Calculated properties

a free-standing (010) film of 6 cation layers cut from polar orthorhombic (Pca21) HfO2, polar axis c, 2×1 cell, bare, doped with 1 Si for Hf per 53 Å² cell, dopants in the outermost cation layer at the face with the higher vacuum level before doping by r2SCAN on r2SCAN+rVV10 geometries (remark: the same calculation in r2SCAN+rVV10 missed its lab check) => seg. energy vs. mid-slab position (negative = favourable) -1.389 eV per Si
hydrogen-free diamond(100) (2×1) symmetric-dimer surface, C atom (bonded to H, N and C) of intact adsorbed pyridine, adsorbed at an areal density of 0.99/nm² by r2SCAN ΔSCF on r2SCAN+rVV10 geometries (remark: not checked against measurements) => C 1s core-level shift relative to the C bonded to H, N and C in gas-phase pyridine -0.32 eV, initial-state part of the C 1s shift (relative to C bonded to H, N and C in gaseous pyridine) 1.01 eV, final-state (screening) part of the C 1s shift (relative to C bonded to H, N and C in gaseous pyridine) -1.33 eV
4H-silicon carbide in P6$_{3}$mc, No. 186, $\mathrm{Er_{Si}}$, 4H, Si(k) site, charge state +1, 2 unpaired electrons, free-carrier scattering neglected, defect concentration 1 × 10²⁰ cm⁻³ by r2SCAN + T-matrix and Boltzmann transport (remark: this method missed its lab check on dopants that give free carriers; the defect's scattering is probably a little low; leaves out scattering by the defect's spin or reorientation; rough, as its electronic state depends on the k-points; sensitive to a small gap between the defect's levels) => mean defect-induced phonon scattering rate at 2 THz 13 ns⁻¹, mean defect-induced phonon scattering rate at 3 THz 850 ns⁻¹, mean defect-induced phonon scattering rate at 4 THz 82 ns⁻¹, mean defect-induced phonon scattering rate at 6 THz 54 ns⁻¹, mean defect-induced phonon scattering rate at 8 THz 92 ns⁻¹, mean defect-induced phonon scattering rate at 12 THz 130 ns⁻¹
the gas-phase ligand exchange MoHCp(CO)3 + Al(CH3)3 → MoH(CH3)(CO)3 + Al(CH3)2Cp by ωB97X-D3(BJ) => change in entropy from reactants to products at 298 K and 1 bar 27.9 J/(mol K), ΔZPE_rxn -7.3 kJ/mol
pristine Ir(111) slab, band of the C-H stretch of CH3 bonded to O (the highest in wavenumber of 3 such; one mode per cell) at the reacting site before the step OMe* + H* → MeOH (earlier: MeOH dissociates at a bond to H), supercell cross-section 1.0 nm² by r2SCAN+rVV10 (remark: such values missed their lab check in r2SCAN+rVV10) => harmonic frequency 3031 cm-1, Morse-corrected vibrational frequency 2879 cm-1, harmonic frequency with H replaced by D 2238 cm-1
substitutional Ir at a site 3.7 Å below the Rh(100) surface by r2SCAN+rVV10 on rescaled rev-vdW-DF2 geometries (remark: the same calculation in rev-vdW-DF2 missed its lab check on pure metals) => substitution energy of Ir for Rh relative to bulk Ir and bulk Rh -0.07 eV
amorphous InGaZnO_x (In/Ga/Zn molar ratio 2/1/3), In atom (bonded to 5 O; to 6 O without the defect; 2.34 Å from the defect) at an O vacancy (charge 0; the missing O was bonded to 3 In and 1 Zn; nearest metals Zn at 1.9 Å, In at 1.9 Å, In at 2.1 Å, In at 2.3 Å and Ga at 3.3 Å) by r²SCAN (remark: not checked against measurements; a learned potential made the glass; with the core hole its sign may differ) => In 1s binding energy shift in the initial-state approximation, relative to the In mean in the pristine film 0.54 eV, initial-state contribution to the In 1s binding energy shift, referenced to the same atom with no defect present 0.33 eV
O vacancy near the a-Al$_{2}$O$_{3}$/ZnO(11$\bar{2}$0) interface, distance from interface 2 into ZnO = 3.9 Å, 4 bonds to Zn by HSE06 (remark: one site in one model) => net spin polarization N↑ − N↓ in charge state +1 1 Bohr magnetons, d$_{min}$(Zn–Zn) across the vacancy, q = +1 3.27 Å, largest local magnetic moment by Hirshfeld analysis, on Zn, charge state +1 0.18 Bohr magnetons